Simulation summary

- Hf2SnV2S10 in P-3m1: rVV10 largest spin moment on one atom 1.169 μB
- W2RuNi2Si4 in P3m1, trigonal: SevenNet-0 (machine-learned potential) (remark: doubtful: it relaxed to a cell whose proportions differ from the given one's by over 8%) formation energy -0.16 eV per atom
- MgCdHg2Se4 in P3m1, trigonal, P3m1 ordered phase, 30% dissimilar pairs: M06-SX (remark: doubtful: it includes the strain energy of another functional's geometry) energy relative to the P3m1 order with 20% unlike pairs 1.077 meV/atom
- Cs2HgSnS4 in C2, monoclinic: rSCAN (remark: doubtful: it includes the strain energy of another functional's geometry) formation energy -0.88 eV per atom
- Fe4Co3Ni in Pmmm, orthorhombic: SCAN formation energy -0.19 eV per atom
- Na2LaYS4 in I-4m2, tetragonal: HSE06 calculated band gap 3.23 eV
- Fe2AlGe in P4/mmm, tetragonal, P4/mmm ordered phase, 67% dissimilar pairs: PBEsol+DMFT largest lasting moment of a d shell in the paramagnet 0.274 μB, largest instantaneous moment of a d shell 1.642 μB, mass enhancement of the quasiparticles 1.444
- Y3Fe2Co6Ni in R-3m, rhombohedral: PET-OMat-S (machine-learned potential) shear modulus (Hill average) 38.21 GPa, Young's modulus (Hill average) 102.6 GPa, elastic constant C11 158.9 GPa, elastic constant C12 90.91 GPa, elastic constant C13 74.55 GPa, elastic constant C33 180.0 GPa